Computed values

A Ga atom (bonded to 4 O at 1.83 to 1.86 Å) (the 3rd highest in coupling of 3 such) in amorphous mixed oxide of indium, gallium and zinc in the atomic proportions 2:3:1 (quenched, defect-free, sample ID 7) was studied in DFT (r2SCAN) (remark: such values missed their lab check; a learned potential made the glass), where its quadrupole coupling C_Q of ⁷¹Ga equals -7.4 MHz and its field-gradient asymmetry η equals 0.71.

Within HSE06 on r2SCAN geometries, a Ga atom (bonded to 4 O; 2.37 Å from the defect) at interstitial H (charge -1; as a hydroxyl; nearest metals Ga at 2.3 Å, Ga at 2.4 Å, In at 2.8 Å, In at 2.8 Å and Zn at 2.9 Å) in amorphous mixed oxide of indium, gallium and zinc in the atomic proportions 1:1:2 (remark: such values missed their lab check; a learned potential made the glass; it may ionize in a larger cell; metals trap two of the electrons, and in HSE06 such forms are almost never as stable as charge +1; includes a lasting rearrangement of the glass; the sign means little, as η is near 1) is found to have a quadrupole coupling C_Q of ⁷¹Ga of -12.0 MHz.